[HSE06 on r2SCAN geometries] amorphous InGaZnO4 of low density (5.53 g/cm³), Zn atom (bonded to 4 O; 3.50 Å from the defect) at an O vacancy holding one H (charge -1; as H on metal; the missing O was bonded to 2 In and 1 Ga; nearest metals Ga at 2.0 Å, In at 2.6 Å, In at 2.9 Å, Ga at 2.9 Å and Zn at 3.3 Å) (remark: such values missed their lab check; a learned potential made the glass; metals trap two of the electrons, and in HSE06 such forms are almost never as stable as charge +1; the sign means little, as η is near 1): ⁶⁷Zn C_Q = 15.0 MHz